First-principles data

We ran transition-state theory on RPBE with r²SCAN+rVV10's prefactor on Ag/Ru(0001) (single adatom, 3% biaxial compression) (remark: not checked against measurements; only a scale, as the barrier is under 3 kT) and found that its site-to-site jump frequency per path along the easiest direction at 25 °C is 1.5e+11 s⁻¹, its site-to-site jump frequency per path along the easiest direction at 100 °C is 2.2e+11 s⁻¹, its site-to-site jump frequency per path along the easiest direction at 250 °C is 3.5e+11 s⁻¹ and its site-to-site jump frequency per path along the easiest direction at 400 °C is 4.5e+11 s⁻¹. When isolated Pt_ad on Cu(100) (biaxial tension, ε = 3%) is calculated with transition-state theory on RPBE with r²SCAN+rVV10's prefactor (remark: not checked against measurements), the site-to-site jump frequency per path along the easiest direction at 25 °C is 6.9e-05 s⁻¹, the site-to-site jump frequency per path along the easiest direction at 100 °C is 0.15 s⁻¹, the site-to-site jump frequency per path along the easiest direction at 250 °C is 930 s⁻¹ and the site-to-site jump frequency per path along the easiest direction at 400 °C is 120000 s⁻¹.